crystal, system, method, remark, quadrupole coupling C_Q of ⁶⁷Zn [MHz], field-gradient asymmetry η
amorphous InGaZnO₄, "Zn atom (bonded to 4 O at 1.95 to 2.02 Å), pristine, quenched model 3", r2SCAN, such values missed their lab check; a learned potential made the glass, -14.9, 0.67